Relaxed structures from a DFT study of Ru(CH2CHCHCH2)(PhEt) adsorbed on Ru(0001) precovered with 7.5 O per nm²

They can include metastable forms and reference structures, such as a clean host or a free molecule. Learned potentials proposed many of the starting structures, and made any amorphous part.

A slab (C12H16O12Ru101), relaxed in rev-vdW-DF2 with the first 50 atoms held:
141
Lattice="13.5531 0 0 -6.7765 11.7373 0 0 0 27.5" pbc="T T F"
Ru 0 1.565 6
Ru 2.711 1.565 6
Ru 5.421 1.565 6
Ru 8.132 1.565 6
Ru 10.842 1.565 6
Ru -1.355 3.912 6
Ru 1.355 3.912 6
Ru 4.066 3.912 6
Ru 6.777 3.912 6
Ru 9.487 3.912 6
Ru -2.711 6.26 6
Ru 0 6.26 6
Ru 2.711 6.26 6
Ru 5.421 6.26 6
Ru 8.132 6.26 6
Ru -4.066 8.607 6
Ru -1.355 8.607 6
Ru 1.355 8.607 6
Ru 4.066 8.607 6
Ru 6.776 8.607 6
Ru -5.421 10.955 6
Ru -2.711 10.955 6
Ru 0 10.955 6
Ru 2.711 10.955 6
Ru 5.421 10.955 6
Ru 1.355 0.782 8.138
Ru 4.066 0.782 8.138
Ru 6.777 0.782 8.138
Ru 9.487 0.782 8.138
Ru 12.198 0.782 8.138
Ru 0 3.13 8.138
Ru 2.711 3.13 8.138
Ru 5.421 3.13 8.138
Ru 8.132 3.13 8.138
Ru 10.843 3.13 8.138
Ru -1.355 5.477 8.138
Ru 1.355 5.477 8.138
Ru 4.066 5.477 8.138
Ru 6.777 5.477 8.138
Ru 9.487 5.477 8.138
Ru -2.711 7.825 8.138
Ru 0 7.825 8.138
Ru 2.711 7.825 8.138
Ru 5.421 7.825 8.138
Ru 8.132 7.825 8.138
Ru -4.066 10.172 8.138
Ru -1.355 10.172 8.138
Ru 1.355 10.172 8.138
Ru 4.066 10.172 8.138
Ru 6.777 10.172 8.138
Ru 5.404 1.568 10.234
Ru 10.863 1.568 10.238
Ru 1.36 8.586 10.231
Ru -0.018 1.558 10.281
Ru 2.723 1.568 10.277
Ru 8.139 1.556 10.287
Ru -1.351 3.891 10.258
Ru 1.354 3.917 10.251
Ru 4.073 3.908 10.279
Ru 6.775 3.917 10.268
Ru 9.515 3.899 10.284
Ru 5.429 6.245 10.268
Ru -2.702 6.266 10.295
Ru 0.012 6.28 10.252
Ru 2.722 6.272 10.278
Ru 8.122 6.259 10.26
Ru -4.063 8.604 10.266
Ru -1.354 8.6 10.275
Ru 4.062 8.605 10.264
Ru 6.784 8.594 10.316
Ru -5.408 10.94 10.284
Ru -0.011 10.946 10.312
Ru -2.711 10.958 10.26
Ru 2.73 10.957 10.313
Ru 5.425 10.97 10.25
Ru 1.366 0.78 12.325
Ru 8.143 3.144 12.346
Ru -1.349 5.439 12.305
Ru 4.061 0.793 12.405
Ru 9.401 0.761 12.446
Ru 12.206 0.785 12.405
Ru 0.01 3.113 12.401
Ru 5.407 3.092 12.42
Ru 2.693 3.168 12.351
Ru 10.833 3.214 12.424
Ru 9.555 5.427 12.395
Ru 1.365 5.469 12.408
Ru 4.042 5.466 12.364
Ru 0.006 7.829 12.419
Ru 2.687 7.833 12.406
Ru 5.428 7.804 12.436
Ru 8.12 7.858 12.437
Ru -4.123 10.179 12.435
Ru -1.374 10.16 12.448
Ru 4.106 10.16 12.42
Ru 6.806 10.176 12.368
Ru 6.858 0.723 12.456
Ru 6.766 5.471 12.476
Ru -2.667 7.744 12.548
Ru 1.371 10.281 12.463
O 10.807 1.633 13.62
O 6.827 3.835 13.648
O 8.2 6.249 13.635
O 1.364 8.635 13.648
O 5.42 1.542 13.655
O 5.33 6.228 13.683
O -4.125 8.636 13.694
O -1.297 8.599 13.715
O 4.061 8.595 13.659
O -2.784 11 13.663
O 5.529 10.956 13.668
O 8.134 0.015 13.851
H 1.715 0.492 14.186
C 1.092 2.637 14.524
C 2.299 3.446 14.486
C 2.129 4.896 14.483
C -0.199 3.27 14.613
Ru -2.361 5.429 14.584
C 0.836 5.521 14.585
H 2.998 5.496 14.773
C 1.178 1.185 14.928
H 0.842 6.558 14.937
H -1.004 2.612 14.958
H 3.198 3.055 14.972
C -0.323 4.694 15.005
H 0.168 0.771 15.051
H 9.655 3.124 15.353
H 8.791 4.744 15.44
C 9.725 4.19 15.58
H 9.341 6.914 15.647
C -3.149 6.954 15.903
H -2.711 7.953 15.873
H 3.082 1.163 16.03
H -0.45 4.797 16.099
C 2.019 0.941 16.192
C 10.693 4.592 16.544
H -4.838 11.623 16.487
C -2.535 5.968 16.716
H 1.645 1.567 17.017
H 11.329 3.843 17.023
H -1.649 6.222 17.305
